DFT results

Calculations on a (10-13)-oriented BPTi2 surface (space group P63/mmc, No. 194) with r2SCAN yield a surface energy of 2.04 J/m².
With r2SCAN, we obtain for a (100)-oriented AlCrRe5V3 surface (space group I4/mmm, No. 139) (no spin) a surface energy of 3.23 J/m².
Calculations on a (110)-oriented Cd6Cs2S7 surface (space group P-421m, No. 113) with r2SCAN+rVV10 yield a surface energy of 0.46 J/m².
Calculations on a (01-12)-oriented Ca7F48SnTe8 surface (space group R3m, No. 160) with r2SCAN (remark: perhaps lowered by a distortion) yield a surface energy of 0.18 J/m².
Calculations on a (001)-oriented ordered FeGa0.25Al0.75 surface (space group Pmmm, No. 47) with r2SCAN yield a surface energy of 1.71 J/m².
Calculations on a (013)-oriented Ag2AsCs4Te8V surface (space group P-1, No. 2) with r2SCAN+rVV10 yield a surface energy of 0.26 J/m².
Calculations on the (01-15) surface of Y2Mg2Si2Te (space group R-3m) with r2SCAN+rVV10 yield a surface energy of 0.80 J/m².
Calculations on a (010)-oriented BiPt3Sb2 surface (space group Cmcm, No. 63) with PBEsol yield a surface energy of 0.62 J/m².
Calculations on the (001) surface of MgIn2O4 (space group P4122) with r2SCAN (remark: may be polar) yield a surface energy of 1.85 J/m².
With r2SCAN, we obtain for a (110)-oriented K3O4Pt surface (space group Pnnm, No. 58) a surface energy of 0.18 J/m².
Calculations on a (101)-oriented NbRe4V3 surface (space group I4/mmm, No. 139) with r2SCAN yield a surface energy of 3.57 J/m².
Calculations on the (0001) surface of LiHf2N3 (space group P-3m1) with r2SCAN yield a surface energy of 0.83 J/m².